Calculated properties

A surface C atom (bonded to 3 H, and to F of the adsorbate; 1.1 Å above the adsorbate-free surface's top heavy atom) beside reacted ClF3 (split into ClF (with no bond to the surface), CH3F (with CH3 from the slab, with no bond to the surface) and F (on Si)) on CH3-functionalized α-cristobalite SiO2(101) with 4.9 Si–CH3 sites/nm² (at a coverage of 0.61/nm²) was studied in PBEsol ΔSCF on r²SCAN+rVV10 geometries (remark: its lab check passed, but had no case like this; other products may be lower), where its C 1s BE (vs. E_vac of the adsorbate-free surface, one-point calibration to experiment) equals 291.92 eV.